DyGa3Te4 in P2/m was studied in DFT (r2SCAN), where its E_f equals -0.72 eV/atom. AcIr in Cmcm was studied in DFT-PBE, where its mean atomic volume equals 26.6 Å³/atom.